Calculated properties

We ran rVV10 on a neutral titanium antisite on the tellurium site (TiTe) in Hf3TiSe6Te2 (P2/m) (vs. pure elements, 24 atoms/cell) and found that its E_form is 2.65 eV.

We ran SevenNet-l3i5+D3(BJ) (machine-learned potential) on a neutral indium vacancy defect (VIn) (site 1 of 3) in Y2Sc2In3N7 (R3m) (vs. pure elements, 42 atoms/cell) and found that its E_form is 3.47 eV.

When neutral interstitial aluminum (Al(i)) in V4AlSe8 (F-43m) (vs. pure elements, 26 atoms/cell) is calculated with PBEsol, the E_form is 0.98 eV.

We ran LDA on a neutral H interstitial in Al5AsSb4 (I-4) (40-atom cell, from the pure elements) (remark: doubtful: it includes the strain energy of another functional's geometry) and found that its E_form is 1.41 eV.

When a neutral Cs vacancy (6-fold site) in Cs3CoH6 (Fm-3m) (30-atom cell, from the pure elements) is calculated with LDA (remark: doubtful: it includes the strain energy of another functional's geometry), the E_form is 1.65 eV.

We ran PET-OMat-S (machine-learned potential) on a neutral gallium vacancy defect (VGa) (site 1 of 4) in Y2ScGa9 (P4/mmm) (vs. pure elements, 24 atoms/cell) and found that its E_form is 0.96 eV.

We ran r2SCAN on a neutral Xe interstitial in CsCaN3O6 (R3) (44-atom cell, from the pure elements) and found that its E_form is 2.68 eV.

We ran r2SCAN+D3(BJ) on a neutral selenium vacancy defect (VSe) (site 5 of 5) in Zr2Pt3S5Se5 (P3m1) (vs. pure elements, 45 atoms/cell) and found that its E_form is 3.45 eV.

When a neutral calcium vacancy defect (VCa) (site 2 of 2) in calcium fluoride (CaF2) (P-62m) (F-rich case, periodic cell with 27 atoms) is calculated with PBEsol (remark: doubtful: the cells may differ in a second way, such as a distortion that only some of them made, so their differences needn't come from the stated change), the E_form is 0.92 eV.

We ran MACE-MPA-0 (machine-learned potential) on a neutral boron vacancy defect (VB) in ScRh3B2 (P6/mmm) (vs. pure elements, 36 atoms/cell) and found that its E_form is 0.77 eV.

We ran TPSS on a neutral tin antisite on the antimony site (SnSb) in Cu4SnSb (F-43m) (vs. pure elements, 24 atoms/cell) (remark: doubtful: it includes the strain energy of another functional's geometry) and found that its E_form is -0.35 eV.

When a neutral Pd interstitial in PdAu6 (P4/mmm) (28-atom cell, Au-rich) is calculated with WC (remark: doubtful: it includes the strain energy of another functional's geometry), the E_form is -1.82 eV.

We ran PBEsol on neutral interstitial iron (Fe(i)) in PrFe4As12 (Im-3) (vs. pure elements, 34 atoms/cell) (remark: doubtful) and found that its E_form is 0.92 eV.

We ran r2SCAN on a neutral tantalum vacancy defect (VTa) in Zr4TaN4 (I4/m) (vs. pure elements, 36 atoms/cell) and found that its E_form is 2.42 eV.

When neutral interstitial scandium (Sc(i)) in ScNiSi3 (Cmmm) (vs. pure elements, 50 atoms/cell) is calculated with PET-MAD-S 1.6 (machine-learned potential), the E_form is 1.00 eV.

We ran PET-OMAD-S (machine-learned potential) on a neutral indium vacancy defect (VIn) (site 4 of 5) in In5GaAs6 (P3m1) (vs. pure elements, 36 atoms/cell) and found that its E_form is 3.03 eV.

When a neutral aluminum antisite on the ruthenium site (AlRu) (next to 9 Al, 4 Cu and 1 Ru) in Ru3CuAl6 (Amm2) (vs. pure elements, 30 atoms/cell) is calculated with r2SCAN, the E_form is 1.66 eV.

We ran r2SCAN+SOC on a neutral lanthanum vacancy defect (VLa) in LaSc2NO2 (P-3m1) (vs. pure elements, 54 atoms/cell) (remark: doubtful: it includes the strain energy of another functional's geometry) and found that its E_form is 0.97 eV.

We ran PBEsol on a neutral hafnium vacancy defect (VHf) in HfPt2NiSi4 (Pm) (vs. pure elements, 32 atoms/cell) and found that its E_form is 2.35 eV.

We ran HSE06 on a neutral arsenic antisite on the antimony site (AsSb) (site 1 of 2) in In2Ga2AsSb3 (Amm2) (vs. pure elements, 32 atoms/cell) (remark: doubtful: it includes the strain energy of another functional's geometry) and found that its E_form is -0.30 eV.

We ran HSE06 on a neutral Rh-on-La antisite (9-fold site) in La8RhGe5 (I-4) (28-atom cell, from the pure elements) (remark: doubtful: it includes the strain energy of another functional's geometry) and found that its E_form is 1.64 eV.

When a neutral niobium antisite on the gallium site (NbGa) in Nb3Ru4Ga (R-3m) (vs. pure elements, 32 atoms/cell) is calculated with HSE06 (remark: doubtful: it includes the strain energy of another functional's geometry), the E_form is 1.69 eV.

When a neutral W vacancy in WPd6In (P4/mmm) (32-atom cell, from the pure elements) is calculated with PET-OMAD-S (machine-learned potential), the E_form is 0.47 eV.

When a neutral Hf-on-Zr antisite in Hf3ZrP4 (P3m1) (32-atom cell, from the pure elements) is calculated with MS-B86bl (remark: doubtful: it includes the strain energy of another functional's geometry), the E_form is 0.28 eV.

When neutral interstitial silicon (Si(i)) in HfSiS (P4/nmm) (vs. pure elements, 24 atoms/cell) is calculated with LDA (remark: doubtful: it includes the strain energy of another functional's geometry), the E_form is 4.71 eV.

When neutral interstitial platinum (Pt(i)) in Pt2B (Fddd) (B-rich case, periodic cell with 24 atoms) is calculated with LDA (remark: doubtful: it includes the strain energy of another functional's geometry), the E_form is 2.62 eV.

We ran PBEsol on a neutral niobium vacancy defect (VNb) in Ta3Nb3Pt2 (R32) (vs. pure elements, 32 atoms/cell) and found that its E_form is 2.49 eV.

When a neutral copper vacancy defect (VCu) in Co4Cu (I4/mmm) (Cu-rich case, periodic cell with 25 atoms) is calculated with HSE06 (remark: doubtful: it includes the strain energy of another functional's geometry), the E_form is 0.31 eV.

We ran SevenNet-l3i5 (machine-learned potential) on a neutral rhenium antisite on the molybdenum site (Re(Mo)) in Mo2VReTe8 (Imm2) (vs. pure elements, 24 atoms/cell) (remark: doubtful: it includes the strain energy of another functional's geometry) and found that its E_form is 1.11 eV.

When a neutral tellurium antisite on the cadmium site (TeCd) (site 5 of 6) in Cd6HgTe7 (R3m) (vs. pure elements, 42 atoms/cell) is calculated with PBEsol, the E_form is 2.14 eV.

When a neutral Pb interstitial in PbRuTeO6 (P312) (27-atom cell, from the pure elements) is calculated with PBEsol, the E_form is 0.75 eV.

When a neutral oxygen vacancy defect (VO) in La2Y4Sn3O2 (I4/mmm) (vs. pure elements, 33 atoms/cell) is calculated with PBEsol, the E_form is 6.64 eV.